compound	case	functional	remark	Ga 2p chemical shift in binding energy, referenced to the average of all Ga sites in the defect-free film [eV]
reduced-density amorphous InGaZnO4 (ρ = 5.53 g cm⁻³)	Ga atom (neighbours O at 1.83, 1.84, 1.85 and 1.88 Å; nearest metal Ga at 3.06 Å; 2.33 Å from the defect) at interstitial H (charge +1; as a hydroxyl; nearest metals Ga at 2.3 Å, In at 2.8 Å, In at 2.9 Å, In at 3.2 Å and In at 3.3 Å)	r2SCAN ΔSCF	not checked against measurements; a learned potential made the glass; without the cell's charged background, about 0.2 eV higher per unit of positive charge	0.24